Computed values

1. InBN2 (P-4m2, No. 115): r²SCAN (remark: doubtful: it includes the strain energy of another functional's geometry) mixing energy relative to BN and InN in the F-43m structure 639.9 meV/atom